Within DFT-r2SCAN, Ni₄SiB [Pnma] is found to have a ρ of 7.81 g/cc, a decomposition energy (negative if stable) of 24 meV per atom, a cohesion energy of 5.31 eV atom⁻¹ and a total DOS at the Fermi energy of 0.49 per eV per atom.
Within r2SCAN+rVV10, Li₃Zr₄Pt₄In₃Sn [R3m] is found to have a net magnetic moment μ of 0.00 μB/atom.
Within DFT-r2SCAN, Ag₂HPO₄ [Pmn2₁] is found to have a formation energy of -1.30 eV atom⁻¹.
Within r2SCAN+rVV10, the (001) LiBi₃S₅ surface [C2/m] (another cut) (remark: may be polar) is found to have a γ_surf of 0.54 J/m^2.
(OF₂)(PF₅) [P1] was studied in r2SCAN+rVV10, where its net magnetic moment μ equals 0.00 μB/atom.
Within DFT-r2SCAN, SrZnO₂ [Pnma] is found to have a ρ of 5.59 g/cc, a decomposition energy (negative if stable) of -13 meV per atom and a cohesion energy of 4.56 eV atom⁻¹.
Within phonons at Γ and the response to a field (r2SCAN+rVV10), Sr₃LuBi₃ [P2₁3] (temperature: 600, bands: hse06, carriers: electrons, doping: 19) is found to have a static dielectric constant ε_s (AMSET input) of 24.9 and an effective phonon energy for polar optical scattering of 13 meV.
Within DFT-r2SCAN, Cs₈AuIn₈Ga₃ [R3̄c] is found to have a net magnetic moment μ of 0.00 μB/atom.